Formula, Symmetry, Case, Method, Remark, Result
SiSe2, P21/c, "B on Si's site, site 4e at 0.16 0.15 0.28", HSE, further charges may be stable, (0/-) thermodynamic transition level above the valence band edge 0.75 eV; (0/-) thermodynamic transition level below the conduction band edge 2.33 eV
Ga₃AlN₄ (gallium aluminum nitride), "Pm, no. 6", "N antisite on the Ga site (N_Ga), at (0.0, 0.5, 0.5) on the 1b Wyckoff position", HSE, further charges may be stable, (2+/+) thermodynamic transition level above the valence band edge 0.94 eV; (2+/+) thermodynamic transition level below the conduction band edge 2.78 eV; (+/0) thermodynamic transition level above the valence band edge 1.92 eV; (+/0) thermodynamic transition level below the conduction band edge 1.80 eV; (0/-) thermodynamic transition level above the valence band edge 2.61 eV; (0/-) thermodynamic transition level below the conduction band edge 1.10 eV